According to r²SCAN+D3(BJ), neutral interstitial B in Mo<sub>3</sub>B<sub>2</sub> (P4/mbm) (30-atom cell) has an electronic DOS in a window of about ±0.4 eV centered on the Fermi energy of 0.486 states/eV per atom.
According to GGA-PBE, AgAl<sub>6</sub> (C2/m) (remark: doubtful) has an electronic DOS in a window of about ±0.4 eV centered on the Fermi energy of 0.364 states/eV per atom.
According to GGA-PBEsol, a B substitutional on C (site 2 of 6) in NbSi<sub>2</sub>C<sub>3</sub> (P3m1) (16.7% B) has an electronic DOS in a window of about ±0.4 eV centered on the Fermi energy of 0.268 states/eV per atom.
According to r²SCAN, a neutral N vacancy (site 2 of 4) in Ta3Nb5N8 (Pm) (32-atom cell) has an electronic DOS in a window of about ±0.4 eV centered on the Fermi energy of 0.232 states/eV per atom.
At the r²SCAN level, a neutral Mn vacancy defect in Mn<sub>2</sub>Co<sub>4</sub>GaSi (R-3m) (32-atom cell) shows an electronic DOS in a window of about ±0.4 eV centered on the Fermi energy of 0.562 states/eV per atom, a spin polarisation of the electronic states near the Fermi level of 12.00 %, a total magnetic moment per cell of 34.92 μ_B and a max. atomic spin moment m<sub>s</sub> of 2.967 μ_B.
At the GGA-PBEsol level, Ga substituting for Ge (4-fold site) in CaBe2Ge2 (P4/nmm) (25% Ga) shows an electronic DOS in a window of about ±0.4 eV centered on the Fermi energy of 0.168 states/eV per atom.
At the vdW-DF-cx level, Cl substituting for N (site 5 of 6) in TiTa2Nb3N6 (P3m1) (16.7% Cl) shows an electronic DOS in a window of about ±0.4 eV centered on the Fermi energy of 0.361 states/eV per atom.
At the LAK level, Mo<sub>9</sub>B<sub>5</sub>P (C2/m) (far pair) shows an electronic DOS in a window of about ±0.4 eV centered on the Fermi energy of 0.539 states/eV per atom.
According to GGA-PBEsol, a Cu substitutional on Au in A15 Ti<sub>3</sub>Au (1 in 8) has an electronic DOS in a window of about ±0.4 eV centered on the Fermi energy of 1.109 states/eV per atom.
According to GGA-PBEsol, a neutral Ge vacancy defect (site 6 of 6) in Ge<sub>3</sub>C (P3m1) (32-atom cell) has an electronic DOS in a window of about ±0.4 eV centered on the Fermi energy of 0.176 states/eV per atom.
At the GGA-PBE level, a Re substitutional on Mo in TaMoCo<sub>6</sub> (P4/mmm) (1 in 4) shows an electronic DOS in a window of about ±0.4 eV centered on the Fermi energy of 0.890 states/eV per atom, a spin polarisation of the electronic states near the Fermi level of -9.32 % and a max. atomic spin moment m<sub>s</sub> of 0.345 μ_B.
According to r²SCAN, a N substitutional on C (next to 6 Hf) in Al<sub>4</sub>Hf<sub>2</sub>C<sub>5</sub> (R-3m) (20% N) has an electronic DOS in a window of about ±0.4 eV centered on the Fermi energy of 0.102 states/eV per atom.